O6Sr2VW (P4/mmm) / r²SCAN / crystallographic density Dx: 6.90 g/cm^3 / E_hull (compound itself excluded from the hull): 43 meV/atom / atomization energy per atom: 6.21 eV atom⁻¹ / total DOS at the Fermi energy: 0.21 per eV per atom
KNiO2 (P-1) / r2SCAN+U / crystallographic density Dx: 3.63 g/cm^3 / E_hull (compound itself excluded from the hull): -8 meV/atom
KNbTe2 (P31m) / r2SCAN+rVV10 / crystallographic density Dx: 5.50 g/cm^3 / E_hull (compound itself excluded from the hull): 56 meV/atom / atomization energy per atom: 3.95 eV atom⁻¹
ThAgPO (P4/nmm) / r²SCAN / crystallographic density Dx: 9.20 g/cm^3 / E_hull (compound itself excluded from the hull): -13 meV/atom / atomization energy per atom: 5.83 eV atom⁻¹
As2CdGe3P4Zn2 (I-42d) / r²SCAN / crystallographic density Dx: 4.71 g/cm^3 / E_hull (compound itself excluded from the hull): 26 meV/atom / atomization energy per atom: 3.13 eV atom⁻¹
GaNdO4Sr (Cmcm) / r²SCAN / crystallographic density Dx: 6.65 g/cm^3 / E_hull (compound itself excluded from the hull): 20 meV/atom
IrRuSnY (F-43m) / GGA-PBEsol / crystallographic density Dx: 11.88 g/cm^3 / E_hull (compound itself excluded from the hull): 166 meV/atom / total DOS at the Fermi energy: 0.09 per eV per atom
CuMgF4 (Cmmm) / r2SCAN+U / crystallographic density Dx: 4.01 g/cm^3 / E_hull (compound itself excluded from the hull): 37 meV/atom